DFT results

With transition-state theory on CCSD(T)//PBE0-D3(BJ), we obtain for the gas-phase reaction Si2H6 + HF → SiH3F + SiH4 (remark: not checked against measurements; the barrier from the reactants' complex may be much higher) a log10 of the pseudo-first-order rate constant in s⁻¹ at 100 Pa of co-reactant and 200 °C of -14.0, a log10 of the pseudo-first-order rate constant in s⁻¹ at 100 Pa of co-reactant and 300 °C of -11.0 and a log10 of the pseudo-first-order rate constant in s⁻¹ at 100 Pa of co-reactant and 400 °C of -8.8.
With transition-state theory on ωB97M-V//PBE0-D3(BJ), we obtain for the gas-phase reaction RuF3 + SiH4 → RuHF2 + SiH3F (remark: not checked against measurements; the reactants first form a complex; oxidative addition wasn't searched) a log10 of the pseudo-first-order rate constant in s⁻¹ at 100 Pa of co-reactant and 200 °C of 6.5, a log10 of the pseudo-first-order rate constant in s⁻¹ at 100 Pa of co-reactant and 300 °C of 5.9 and a log10 of the pseudo-first-order rate constant in s⁻¹ at 100 Pa of co-reactant and 400 °C of 5.5.
With transition-state theory on r²SCAN-D4//PBE0-D3(BJ), we obtain for the gas-phase reaction Ir(Me-amd)(CO)2 + NH3 → Ir(NH2)(CO)2 + HMe-amd (Me-amd: N,N'-dimethylacetamidinato) (remark: not checked against measurements; the saddle lies below the separated products; the reactants first form a complex; the barrier from the reactants' complex may be much higher) a log10 of the pseudo-first-order rate constant in s⁻¹ at 100 Pa of co-reactant and 200 °C of -3.9, a log10 of the pseudo-first-order rate constant in s⁻¹ at 100 Pa of co-reactant and 300 °C of -1.7 and a log10 of the pseudo-first-order rate constant in s⁻¹ at 100 Pa of co-reactant and 400 °C of -0.1.
With transition-state theory on ωB97M-V//PBE0-D3(BJ), we obtain for the gas-phase reaction Si(NMe2)4 + NH3 → Si(NH2)(NMe2)3 + HNMe2 (remark: not checked against measurements; the barrier from the reactants' complex may be much higher) a log10 of the pseudo-first-order rate constant in s⁻¹ at 100 Pa of co-reactant and 200 °C of -15.4, a log10 of the pseudo-first-order rate constant in s⁻¹ at 100 Pa of co-reactant and 300 °C of -12.3 and a log10 of the pseudo-first-order rate constant in s⁻¹ at 100 Pa of co-reactant and 400 °C of -10.1.
With transition-state theory on ωB97M-V//PBE0-D3(BJ), we obtain for the gas-phase reaction SeH2 + H2O → SeH(OH) + H2 (remark: not checked against measurements; the barrier from the reactants' complex may be much higher) a log10 of the pseudo-first-order rate constant in s⁻¹ at 100 Pa of co-reactant and 200 °C of -37.3, a log10 of the pseudo-first-order rate constant in s⁻¹ at 100 Pa of co-reactant and 300 °C of -30.1 and a log10 of the pseudo-first-order rate constant in s⁻¹ at 100 Pa of co-reactant and 400 °C of -25.1.
With transition-state theory on r²SCAN-D4//PBE0-D3(BJ), we obtain for the gas-phase reaction HfEt4 + NH3 → HfEt3(NH2) + C2H6 (remark: not checked against measurements; the barrier from the reactants' complex may be much higher) a log10 of the pseudo-first-order rate constant in s⁻¹ at 100 Pa of co-reactant and 200 °C of -0.3, a log10 of the pseudo-first-order rate constant in s⁻¹ at 100 Pa of co-reactant and 300 °C of 0.1 and a log10 of the pseudo-first-order rate constant in s⁻¹ at 100 Pa of co-reactant and 400 °C of 0.4.
With transition-state theory on ωB97M(2)//PBE0-D3(BJ), we obtain for the gas-phase reaction W(NtBu)2(NMe2)2 + H2 → W(NtBu)2H(NMe2) + HNMe2 (remark: not checked against measurements) a log10 of the pseudo-first-order rate constant in s⁻¹ at 100 Pa of co-reactant and 200 °C of -11.0, a log10 of the pseudo-first-order rate constant in s⁻¹ at 100 Pa of co-reactant and 300 °C of -8.4 and a log10 of the pseudo-first-order rate constant in s⁻¹ at 100 Pa of co-reactant and 400 °C of -6.6.
Calculations on the gas-phase reaction V(NEtMe)4 + H2O → V(NEtMe)3(OH) + HNEtMe with transition-state theory on ωB97M-V//PBE0-D3(BJ) (remark: not checked against measurements; the barrier from the reactants' complex may be much higher) yield a log10 of the pseudo-first-order rate constant in s⁻¹ at 100 Pa of co-reactant and 200 °C of -1.0, a log10 of the pseudo-first-order rate constant in s⁻¹ at 100 Pa of co-reactant and 300 °C of -0.6 and a log10 of the pseudo-first-order rate constant in s⁻¹ at 100 Pa of co-reactant and 400 °C of -0.3.
With transition-state theory on CCSD(T)//PBE0-D3(BJ), we obtain for the gas-phase reaction Sb(OEt)3 + NH3 → Sb(NH2)(OEt)2 + EtOH (remark: not checked against measurements; the barrier from the reactants' complex may be much higher) a log10 of the pseudo-first-order rate constant in s⁻¹ at 100 Pa of co-reactant and 200 °C of -7.2, a log10 of the pseudo-first-order rate constant in s⁻¹ at 100 Pa of co-reactant and 300 °C of -5.7 and a log10 of the pseudo-first-order rate constant in s⁻¹ at 100 Pa of co-reactant and 400 °C of -4.6.
With transition-state theory on PBE0-D3(BJ), we obtain for the gas-phase reaction SiH2(NHtBu)2 + H2O → SiH(NHtBu)2(OH) + H2 (remark: not checked against measurements; the barrier from the reactants' complex may be much higher) a log10 of the pseudo-first-order rate constant in s⁻¹ at 100 Pa of co-reactant and 200 °C of -10.7, a log10 of the pseudo-first-order rate constant in s⁻¹ at 100 Pa of co-reactant and 300 °C of -8.5 and a log10 of the pseudo-first-order rate constant in s⁻¹ at 100 Pa of co-reactant and 400 °C of -7.0.
With transition-state theory on PBE0-D3(BJ), we obtain for the gas-phase reaction TiCp(NMe2)3 + HF → TiF(NMe2)3 + CpH (remark: not checked against measurements; the barrier from the reactants' complex may be much higher) a log10 of the pseudo-first-order rate constant in s⁻¹ at 100 Pa of co-reactant and 200 °C of -2.0, a log10 of the pseudo-first-order rate constant in s⁻¹ at 100 Pa of co-reactant and 300 °C of -1.2 and a log10 of the pseudo-first-order rate constant in s⁻¹ at 100 Pa of co-reactant and 400 °C of -0.7.
With transition-state theory on ωB97M(2)//PBE0-D3(BJ), we obtain for the gas-phase reaction Y(OtBu)3 + NH3 → Y(NH2)(OtBu)2 + tBuOH (remark: not checked against measurements; the saddle lies below the separated products; the reactants first form a complex; the barrier from the reactants' complex may be much higher) a log10 of the pseudo-first-order rate constant in s⁻¹ at 100 Pa of co-reactant and 200 °C of -1.1, a log10 of the pseudo-first-order rate constant in s⁻¹ at 100 Pa of co-reactant and 300 °C of 0.6 and a log10 of the pseudo-first-order rate constant in s⁻¹ at 100 Pa of co-reactant and 400 °C of 1.8.
With transition-state theory on PBE0-D3(BJ), we obtain for the gas-phase reaction PF3 + H2O → PF2(OH) + HF (remark: not checked against measurements; the barrier from the reactants' complex may be much higher) a log10 of the pseudo-first-order rate constant in s⁻¹ at 100 Pa of co-reactant and 200 °C of -11.6, a log10 of the pseudo-first-order rate constant in s⁻¹ at 100 Pa of co-reactant and 300 °C of -9.1 and a log10 of the pseudo-first-order rate constant in s⁻¹ at 100 Pa of co-reactant and 400 °C of -7.3.
With transition-state theory on ωB97M(2)//PBE0-D3(BJ), we obtain for the gas-phase reaction PtMe2(cod) + H2O → PtMe(OH)(cod) + CH4 (cod: 1,5-cyclooctadiene) (remark: not checked against measurements; the barrier from the reactants' complex may be much higher) a log10 of the pseudo-first-order rate constant in s⁻¹ at 100 Pa of co-reactant and 200 °C of -12.4, a log10 of the pseudo-first-order rate constant in s⁻¹ at 100 Pa of co-reactant and 300 °C of -9.8 and a log10 of the pseudo-first-order rate constant in s⁻¹ at 100 Pa of co-reactant and 400 °C of -8.0.
Calculations on the gas-phase reaction B(OEt)3 + H2O → B(OH)(OEt)2 + EtOH with transition-state theory on r²SCAN-D4//PBE0-D3(BJ) (remark: not checked against measurements; the barrier from the reactants' complex may be much higher) yield a log10 of the pseudo-first-order rate constant in s⁻¹ at 100 Pa of co-reactant and 200 °C of -7.0, a log10 of the pseudo-first-order rate constant in s⁻¹ at 100 Pa of co-reactant and 300 °C of -5.4 and a log10 of the pseudo-first-order rate constant in s⁻¹ at 100 Pa of co-reactant and 400 °C of -4.3.
Calculations on the gas-phase reaction MoOBr4 + SiH4 → Mo(O)HBr3 + SiH3Br with transition-state theory on ωB97M(2)//PBE0-D3(BJ) (remark: not checked against measurements) yield a log10 of the pseudo-first-order rate constant in s⁻¹ at 100 Pa of co-reactant and 200 °C of -6.5, a log10 of the pseudo-first-order rate constant in s⁻¹ at 100 Pa of co-reactant and 300 °C of -4.9 and a log10 of the pseudo-first-order rate constant in s⁻¹ at 100 Pa of co-reactant and 400 °C of -3.8.
With transition-state theory on CCSD(T)//PBE0-D3(BJ), we obtain for the gas-phase reaction Rh(iPr-amd)(C2H4)2 + NH3 → Rh(NH2)(C2H4)2 + HiPr-amd (iPr-amd: N,N'-diisopropylacetamidinato) (remark: not checked against measurements; the saddle lies below the separated products; the barrier from the reactants' complex may be much higher) a log10 of the pseudo-first-order rate constant in s⁻¹ at 100 Pa of co-reactant and 200 °C of -5.0, a log10 of the pseudo-first-order rate constant in s⁻¹ at 100 Pa of co-reactant and 300 °C of -2.4 and a log10 of the pseudo-first-order rate constant in s⁻¹ at 100 Pa of co-reactant and 400 °C of -0.6.
With transition-state theory on ωB97M(2)//PBE0-D3(BJ), we obtain for the gas-phase reaction MoCl5 + SiH4 → MoHCl4 + SiH3Cl (remark: not checked against measurements) a log10 of the pseudo-first-order rate constant in s⁻¹ at 100 Pa of co-reactant and 200 °C of -3.4, a log10 of the pseudo-first-order rate constant in s⁻¹ at 100 Pa of co-reactant and 300 °C of -2.3 and a log10 of the pseudo-first-order rate constant in s⁻¹ at 100 Pa of co-reactant and 400 °C of -1.5.
Calculations on the gas-phase reaction Ga(iPr)3 + NH3 → Ga(iPr)2(NH2) + C3H8 with transition-state theory on ωB97M-V//PBE0-D3(BJ) (remark: not checked against measurements; the barrier from the reactants' complex may be much higher) yield a log10 of the pseudo-first-order rate constant in s⁻¹ at 100 Pa of co-reactant and 200 °C of -4.8, a log10 of the pseudo-first-order rate constant in s⁻¹ at 100 Pa of co-reactant and 300 °C of -3.5 and a log10 of the pseudo-first-order rate constant in s⁻¹ at 100 Pa of co-reactant and 400 °C of -2.6.
Calculations on the gas-phase reaction MoO2Cl2 + SiH4 → MoO2HCl + SiH3Cl with transition-state theory on CCSD(T)//PBE0-D3(BJ) (remark: not checked against measurements) yield a log10 of the pseudo-first-order rate constant in s⁻¹ at 100 Pa of co-reactant and 200 °C of -8.9, a log10 of the pseudo-first-order rate constant in s⁻¹ at 100 Pa of co-reactant and 300 °C of -6.8 and a log10 of the pseudo-first-order rate constant in s⁻¹ at 100 Pa of co-reactant and 400 °C of -5.4.
Calculations on the gas-phase reaction InEt2(hmds) + NH3 → InEt(NH2)(hmds) + C2H6 (hmds: bis(trimethylsilyl)amido) with transition-state theory on CCSD(T)//PBE0-D3(BJ) (remark: not checked against measurements; the barrier from the reactants' complex may be much higher) yield a log10 of the pseudo-first-order rate constant in s⁻¹ at 100 Pa of co-reactant and 200 °C of -8.0, a log10 of the pseudo-first-order rate constant in s⁻¹ at 100 Pa of co-reactant and 300 °C of -6.2 and a log10 of the pseudo-first-order rate constant in s⁻¹ at 100 Pa of co-reactant and 400 °C of -4.9.
With transition-state theory on PBE0-D3(BJ), we obtain for the gas-phase reaction Zr(OiPr)4 + HF → ZrF(OiPr)3 + iPrOH (remark: not checked against measurements; the reactants first form a complex; the barrier from the reactants' complex may be much higher) a log10 of the pseudo-first-order rate constant in s⁻¹ at 100 Pa of co-reactant and 200 °C of 6.3, a log10 of the pseudo-first-order rate constant in s⁻¹ at 100 Pa of co-reactant and 300 °C of 5.5 and a log10 of the pseudo-first-order rate constant in s⁻¹ at 100 Pa of co-reactant and 400 °C of 4.9.
Calculations on the gas-phase reaction AlMe3 + HF → AlMe2F + CH4 with transition-state theory on ωB97M(2)//PBE0-D3(BJ) (remark: not checked against measurements; the reactants first form a complex; the barrier from the reactants' complex may be much higher) yield a log10 of the pseudo-first-order rate constant in s⁻¹ at 100 Pa of co-reactant and 200 °C of 5.2, a log10 of the pseudo-first-order rate constant in s⁻¹ at 100 Pa of co-reactant and 300 °C of 4.8 and a log10 of the pseudo-first-order rate constant in s⁻¹ at 100 Pa of co-reactant and 400 °C of 4.6.
Calculations on the gas-phase reaction Mo(EtCp)2H2 + NH3 → Mo(EtCp)H2(NH2) + EtCpH with transition-state theory on ωB97M(2)//PBE0-D3(BJ) (remark: not checked against measurements; the saddle lies below the separated products; the barrier from the reactants' complex may be much higher) yield a log10 of the pseudo-first-order rate constant in s⁻¹ at 100 Pa of co-reactant and 200 °C of -21.5, a log10 of the pseudo-first-order rate constant in s⁻¹ at 100 Pa of co-reactant and 300 °C of -17.4 and a log10 of the pseudo-first-order rate constant in s⁻¹ at 100 Pa of co-reactant and 400 °C of -14.5.
Calculations on the gas-phase reaction Mo(NMe2)4 + HF → MoF(NMe2)3 + HNMe2 with transition-state theory on r²SCAN-D4//ωB97M-V (remark: not checked against measurements; the saddle lies below the separated products; the reactants first form a complex; a lower saddle may have been missed; the barrier from the reactants' complex may be much higher; at the collision or kT/h limit) yield a log10 of the pseudo-first-order rate constant in s⁻¹ at 100 Pa of co-reactant and 200 °C of 6.9 and a log10 of the pseudo-first-order rate constant in s⁻¹ at 100 Pa of co-reactant and 300 °C of 6.9.
With transition-state theory on ωB97M(2)//PBE0-D3(BJ), we obtain for the gas-phase reaction SiH3Cl + NH3 → SiH3(NH2) + HCl (remark: not checked against measurements; the barrier from the reactants' complex may be much higher) a log10 of the pseudo-first-order rate constant in s⁻¹ at 100 Pa of co-reactant and 200 °C of -4.0, a log10 of the pseudo-first-order rate constant in s⁻¹ at 100 Pa of co-reactant and 300 °C of -2.8 and a log10 of the pseudo-first-order rate constant in s⁻¹ at 100 Pa of co-reactant and 400 °C of -1.9.
With transition-state theory on CCSD(T)//PBE0-D3(BJ), we obtain for the gas-phase reaction Al(OiPr)3 + NH3 → Al(NH2)(OiPr)2 + iPrOH (remark: not checked against measurements; the saddle lies below the separated products; the reactants first form a complex; the barrier from the reactants' complex may be much higher) a log10 of the pseudo-first-order rate constant in s⁻¹ at 100 Pa of co-reactant and 200 °C of 4.8, a log10 of the pseudo-first-order rate constant in s⁻¹ at 100 Pa of co-reactant and 300 °C of 4.9 and a log10 of the pseudo-first-order rate constant in s⁻¹ at 100 Pa of co-reactant and 400 °C of 4.6.
Calculations on the gas-phase reaction SnCl4 + H2O → SnCl3(OH) + HCl with transition-state theory on ωB97M(2)//PBE0-D3(BJ) (remark: not checked against measurements; the barrier from the reactants' complex may be much higher) yield a log10 of the pseudo-first-order rate constant in s⁻¹ at 100 Pa of co-reactant and 200 °C of -3.9, a log10 of the pseudo-first-order rate constant in s⁻¹ at 100 Pa of co-reactant and 300 °C of -2.6 and a log10 of the pseudo-first-order rate constant in s⁻¹ at 100 Pa of co-reactant and 400 °C of -1.7.
Calculations on the gas-phase reaction Pt(MeCp)Me3 + H2O → Pt(MeCp)Me2(OH) + CH4 with transition-state theory on r²SCAN-D4//PBE0-D3(BJ) (remark: not checked against measurements; the barrier from the reactants' complex may be much higher) yield a log10 of the pseudo-first-order rate constant in s⁻¹ at 100 Pa of co-reactant and 200 °C of -13.8, a log10 of the pseudo-first-order rate constant in s⁻¹ at 100 Pa of co-reactant and 300 °C of -11.0 and a log10 of the pseudo-first-order rate constant in s⁻¹ at 100 Pa of co-reactant and 400 °C of -9.0.
Calculations on the gas-phase reaction AlCl3 + H2O → AlCl2(OH) + HCl with transition-state theory on ωB97M-V (remark: not checked against measurements; the saddle lies below the separated products; the reactants first form a complex; the barrier from the reactants' complex may be much higher) yield a log10 of the pseudo-first-order rate constant in s⁻¹ at 100 Pa of co-reactant and 200 °C of 5.1, a log10 of the pseudo-first-order rate constant in s⁻¹ at 100 Pa of co-reactant and 300 °C of 4.8 and a log10 of the pseudo-first-order rate constant in s⁻¹ at 100 Pa of co-reactant and 400 °C of 4.6.
Calculations on the gas-phase reaction Pt(acac)2 + H2 → PtH(acac) + Hacac (acac: acetylacetonato) with transition-state theory on r²SCAN-D4//PBE0-D3(BJ) (remark: not checked against measurements; the saddle lies below the separated products; oxidative addition wasn't searched) yield a log10 of the pseudo-first-order rate constant in s⁻¹ at 100 Pa of co-reactant and 200 °C of -9.4, a log10 of the pseudo-first-order rate constant in s⁻¹ at 100 Pa of co-reactant and 300 °C of -6.7 and a log10 of the pseudo-first-order rate constant in s⁻¹ at 100 Pa of co-reactant and 400 °C of -4.9.
With transition-state theory on PBE0-D3(BJ), we obtain for the gas-phase reaction POCl3 + H2O → POCl2(OH) + HCl (remark: not checked against measurements; the barrier from the reactants' complex may be much higher) a log10 of the pseudo-first-order rate constant in s⁻¹ at 100 Pa of co-reactant and 200 °C of -13.7, a log10 of the pseudo-first-order rate constant in s⁻¹ at 100 Pa of co-reactant and 300 °C of -10.9 and a log10 of the pseudo-first-order rate constant in s⁻¹ at 100 Pa of co-reactant and 400 °C of -8.9.